First-principles data

SiO2 on Si0.75Ge0.25(001) pseudomorphic to Si, Si dangling bond (backed by two Si and one Ge, a centre of the Pb family) with B in place of the Si near the interface, depth in Si0.75Ge0.25 = 0.9 Å, relative to interface 1 / TASK (remark: one site in one model; the same calculation in HSE06 missed its lab check) / Fermi level position above the Si0.75Ge0.25 VBM where the stable charge state changes between 0 and -1 0.69 eV
Pt on Si's site near the interface of pseudomorphic Si0.75Ge0.25 on Si(001), depth 2.1 Å in Si0.75Ge0.25 from interface 1, 4 Si nearest neighbours / r²SCAN (remark: one site in one model; one charge is only metastable) / Fermi level position above the Si0.75Ge0.25 VBM where the stable charge state changes between +1 and 0 -0.06 eV / Fermi level position above the Si0.75Ge0.25 VBM where the stable charge state changes between -1 and -2 0.70 eV